Calculated properties

DFT-r2SCAN run on InGaZnO4 (amorphous, quench rate = 270 K/ps), O atom (bonded to 2 In, 1 Ga and 1 Zn; 3.65 Å from the defect) at an O vacancy holding two H (charge +2; as one H on metal and a hydroxyl; the missing O was bonded to 1 In, 1 Ga and 2 Zn; nearest metals Ga at 1.8 Å, In at 2.1 Å, Zn at 2.4 Å, Zn at 2.5 Å and In at 3.5 Å) (remark: such values missed their lab check; a learned potential made the glass) finished: ¹⁷O QCC (C_Q) = 0.77 MHz, EFG tensor asymmetry = 0.87